DFT results

The (001) facet of orthorhombic ZrNiSi2 [Cmcm] (9.6 Å film) was studied in hybrid DFT (HSE06), where its density of states N(E) averaged over approximately EF ± 0.2 eV equals 0.320 states/eV per atom.

Within HISS, the (100) facet of monoclinic RuCoNi [C2/m] (20.9 Å film) is found to have a density of states N(E) averaged over approximately EF ± 0.2 eV of 0.311 states/eV per atom, a spin polarization around the Fermi energy of -20.53 % and a largest single-site spin moment (m_max) of 2.095 μB.

The (010) surface of Pd2Ni [Immm] (9.2 Å film) was studied in DFT (PBEsol), where its density of states N(E) averaged over approximately EF ± 0.2 eV equals 1.667 states/eV per atom, its spin polarization around the Fermi energy equals -65.49 % and its largest single-site spin moment (m_max) equals 0.929 μB.

The (010) facet of orthorhombic ZrTi2WN2 [Amm2] (6.9 Å film) was studied in DFT (PBEsol), where its density of states N(E) averaged over approximately EF ± 0.2 eV equals 0.872 states/eV per atom.

Within r2SCAN+rVV10, the (10-11) facet of rhombohedral Cr2Pd2C [R-3m] (7.2 Å film) (remark: doubtful: the run may have ended in a false, metastable or unconverged electronic or spin state) is found to have a density of states N(E) averaged over approximately EF ± 0.2 eV of 0.760 states/eV per atom, a spin polarization around the Fermi energy of 45.57 % and a largest single-site spin moment (m_max) of 2.609 μB.

monoclinic Sc5Fe [C2/m] was studied in MS-PBEl, where its density of states N(E) averaged over approximately EF ± 0.2 eV equals 1.052 states/eV per atom.

Within hybrid DFT (HSE06), the (110) surface of SnTe3 [P4/mmm] (12.6 Å film) (remark: doubtful) is found to have a density of states N(E) averaged over approximately EF ± 0.2 eV of 0.342 states/eV per atom.

Within HSE12s, the (100) facet of orthorhombic Ta4Ga2N [Pbam] (7.2 Å film) is found to have a density of states N(E) averaged over approximately EF ± 0.2 eV of 0.533 states/eV per atom.